DFT (r2SCAN) predicts that Ca4Ga2As2S3 in P-6m2, no. 187 has a magnetic moment per atom of 0.0 μ_B/atom.
DFT (r2SCAN) gives AlSnAsO6 in P312 a density of 5.94 g/cm^3, an E_compound − E_competing phases of 14 meV per atom and a cohesive energy of 5.03 eV atom⁻¹.
an optimally tuned hybrid with spin-orbit coupling predicts that CsBeVO4 in F-43m has a calculated bandgap of 6.0 eV.
DFT (r2SCAN) predicts that Sr4Au3 in I-43d, no. 220 has an energy width ΔE of the transparent range above the lowest plasmon resonance of 0.21 eV, a spectral bandwidth of optical hyperbolicity of 0.00 eV, a CIELAB chroma of 1, a perceptual lightness L* of 88, a CIE a* of -1 and a b* component in CIE L*a*b* color space of 0.00.